## a free-standing (010) film of 2 cation layers cut from brookite (Pbca) TiO2, indexed on a 9.2 × 5.4 × 5.1 Å cell, bare
r²SCAN on r²SCAN+rVV10 geometries results
remark: not checked against measurements; the film left that phase as it relaxed, and what it became depends on the search; these methods wrongly put other TiO2 phases below rutile
E − E_bulk(rutile, P42/mnm): 643.3 meV per cation

## hydrolysis of the Si–O bond in the SiO2 cluster model SiF3-OSiH3 by H2O in aqueous solution, associative reaction in pure water with 3 more waters included explicitly
LC-ωPBE-D3(BJ)/SMD//B3LYP-D4 results
remark: this method missed its lab check; in ωB97M-V/SMD it lies below a neighboring minimum, so is no barrier from that side
ΔG of TS2 vs. separated reactants (H transfer, 25 °C): 5.0 kJ mol⁻¹

## clean W(110), reaction [S]* + HfCp2Me2 → Me* + [S]Hf(C5H5)2Me* (HfCp2Me2 = bis(cyclopentadienyl)dimethylhafnium) at a full inhibitor layer of butanethiol (bound by BuSH → C4H9* + S* + ½ H2; 2.7 per nm²), supercell area 1.48 nm², p_gas = 10 Pa
transition-state theory on optB88-vdW//r²SCAN+rVV10 results
remark: not checked against measurements; from a constrained structure, not a true saddle; with estimated vibrations
Arrhenius activation energy referenced to the adsorbed state at 250 °C: 1.17 eV
log10 k_fwd (k_fwd in s⁻¹, adsorbed reactant) at 250 °C: -1.3
log10 of the rate constant of the reverse reaction in s⁻¹ at 250 °C: 11.7
log10 of the forward rate per site in s⁻¹ at 250 °C, ignoring the reverse reaction: -6.8

## the gas-phase dissociation Ru(allyl)2(CO)⁺ → Ru(allyl)(CO)⁺ + allyl
ωB97M-V//ωB97X-D3(BJ) results
remark: not checked against measurements
dissociation energy D_0: 2.99 eV